r²SCAN predicts that VMoCu2Al2 (P4mm) has a calculated band-gap energy of 0.00 eV.
r2SCAN+D4 predicts that MgCd2HgSeTe3 (Cm) has a calculated band-gap energy of 0.88 eV.
HSEsol predicts that Ti2TaNbGe4As4 (I4mm) has a calculated band-gap energy of 0.00 eV.
DD-PBE0+SOC gives Rb2LiAlF6 (P-3m1) ((11-20)-plane biaxial strain: -3%) a calculated band-gap energy of 13.32 eV.